formula; case; theory; remark; result
isolated slab with 8 metal-atom layers built from bulk ferroelectric Pca21 HfO2 in the (101) orientation; 1 adsorbed H2O per face in a 36 Å² cell, negative face given 1 H⁺ taken from the positive face, polar direction c; one-shot HSE06 on r2SCAN+rVV10 orbitals and geometries; not checked against measurements; "surface formation energy (mean of both faces, relative to the crystal and free H2O at 0 K) 0.9 J/m^2; energy with respect to the bulk monoclinic (P21/c) phase and isolated H2O at 0 K 322.3 meV per cation; energy of the parent bulk crystal relative to the bulk monoclinic (P21/c) phase 71.9 meV per cation; H2O adsorption energy per cell relative to the bare film (negative = favorable) -4.767 eV"
substrate-free film of 10 cation layers cut parallel to (11-20) from a wurtzite-type AlN crystal (P63mc); relaxed in-plane lattice parameters, as-cut surface areas, clean surfaces; r2SCAN+rVV10; not checked against measurements; "surface formation energy (mean of both faces) 2.7 J/m^2; energy difference ΔE relative to the bulk P63mc wurtzite polymorph 456.7 meV per cation; vacuum-level difference ΔE_vac between the two sides (absolute value) 0.00 eV"
freestanding (001)-oriented film of TiO2 in the α-PbO2 structure (Pbcn, 6 cation layers thick); indices based on a 4.5 × 5.5 × 4.9 Å unit cell, bare surfaces; r2SCAN on r2SCAN+rVV10 geometries; not checked against measurements; "surface formation energy (mean of both faces) 1.3 J/m^2; vacuum-level difference ΔE_vac between the two sides (absolute value) 0.00 eV"
isolated slab with 6 metal-atom layers built from bulk ferroelectric Pca21 ZrO2 in the (001) orientation; c-axis polarization, per 27 Å² cell: 1 extra F⁻ on the positive side, 1 extra H⁺ on the negative side; one-shot HSE06 on r2SCAN+rVV10 orbitals and geometries; not checked against measurements; "surface formation energy (mean of both faces, relative to the crystal and free HF at 0 K) 1.1 J/m^2; energy with respect to the bulk monoclinic (P21/c) phase and isolated HF at 0 K 361.1 meV per cation; energy of the parent bulk crystal relative to the bulk monoclinic (P21/c) phase 62.4 meV per cation"